r2SCAN gives an ordered W0.5Mo0.5Si2(110) slab [No. 123] (t_film = 6.8 Å) a mean NN distance of 2.542 Å, a film thickness (nucleus to nucleus) of 4.609 Å and a minimum interatomic distance of 2.512 Å. PBEsol predicts that ordered Zr0.75Ti0.25O2 [No. 121] has a mean atomic volume of 10.9 Å3/atom. PBE gives a 2D sheet of ordered Ge0.5Si0.5CrSe3 an EA of 4.73 eV. PBEsol predicts that the (100) surface of strontium silver arsenide SrAg2As2 [No. 129] (t_film = 6.6 Å) has a mean NN distance of 2.743 Å, a film thickness (nucleus to nucleus) of 4.817 Å and a minimum interatomic distance of 2.556 Å. HSE06@PBE predicts that the (101) surface of PtS [P42/mmc] (12.1 Å film) has an EA of 4.79 eV. PBEsol gives the (010) surface of CoWP [Pnma] (5.6 Å film) an electronic density of states near the Fermi level (within about 0.2 eV) of 0.926 states/eV per atom. PET-OMat-S+D3(BJ) (machine-learned potential) gives a 2D sheet of Sn3S4Se2 [No. 8] (1L) a cleavage energy of 0.33 J/m2. LDA gives a rock salt HfC(001) slab [No. 225] (t_film = 7.0 Å) (remark: doubtful: it includes the strain energy of another functional's geometry) a surface energy σ of 2.15 J/m2. In experiments on HfC (phase not stated), the mean surface energy is 1.825 J/m² (1773 K, multiphase equilibrium).